At the r2SCAN level, the neutral Pt_Ag defect (next to 2 Ag and 10 Pt) in Pt13Ag3 (#38) (32-atom supercell, Pt-rich conditions) shows an E_f of 0.18 eV.
At the PBEsol level, a neutral C-on-N antisite (next to 6 Ti) in Ti2Cr2CN3 (R-3m) (32-atom cell) shows a density of states within about 0.4 eV of the Fermi energy of 0.677 states/eV per atom, a spin polarisation of the electronic states near the Fermi level of 36.41 %, a net magnetic moment of the simulation cell (spin only) of 11.72 μ_B and a largest local magnetic moment (spin contribution) of 1.390 μ_B.
At the r2SCAN level, the Bi_Te defect (3-fold site) in Cr4VTe8 (#164) (site fraction 1/16) (remark: doubtful) shows a net magnetic moment of the simulation cell (spin only) of 27.81 μ_B.
According to PBEsol+DMFT, the Cu_Hf defect in scheelite HfGeO4 (site fraction 1/8) has a highest long-lived on-site d-electron moment in the paramagnetic (PM) phase of 0.504 μ_B and a max. d-shell μ_inst of 0.920 μ_B.
According to r2SCAN, the (100) surface plane of MgZnO2 (#33) (t_film = 8.5 Å) has an average nearest-neighbour interatomic distance of 1.906 Å, a film thickness t from the outermost nuclear positions of 6.542 Å and a shortest nearest-neighbor distance of 1.854 Å.
According to rVV10, Sn2S3Te (#26) has a mean atomic volume of 26.5 Å³/atom.
According to r2SCAN, Sc4Mo4B3C3 (#2) has a formation energy of -0.42 eV per atom.
According to PBEsol, HfZr5Fe8In2 (#12) has a formation energy of -0.18 eV per atom.
At the PET-OMat-S (machine-learned potential) level, Ta4Nb4Co (I4/mmm) shows a mean atomic volume of 17.5 Å³/atom.
At the vdW-DF-cx level, CaNbBi2O8 (#65) (remark: doubtful: it includes the strain energy of another functional's geometry) shows a formation energy of -1.94 eV per atom.
According to WC, the (001) surface of Ti3Nb2 (I4/mmm) (14.5 Å film) has a density of states within about 0.2 eV of the Fermi energy of 1.753 states/eV per atom.
At the SevenNet-l3i5 (machine-learned potential) level, Co2Pt3Cu (#123) shows a bulk elastic modulus of 197 GPa.